{"compound": "monoclinic HfO2", "system": "O vacancy (V_O), charge +1, spin 1/2, on the O site with 3 Hf at a mean 2.08 Å, about C1 symmetry, nucleus: Hf with 6 O at 2.03 to 2.17 Å, 4.1 Å from the atom with the most spin", "method": "r²SCAN on HSE06 geometries", "remark": "hardly checked against measurements for such a metal; the orbital term is left out, and may be large; the isotropic part lacks core polarization", "isotropic component of the ¹⁷⁷Hf hyperfine tensor [MHz]": 107, "axial hyperfine constant b of hafnium-177 with A∥ = a + 2b [MHz]": 8.52}